Calculated properties

- rhombohedral bismuth(III) selenide (space group R$\bar{3}$m), interstitial Ag atom (Ag$_{i}$): hybrid DFT (HSE06) distance from the Ag atom to its nearest neighbour, Se (charge +1) 2.81 Å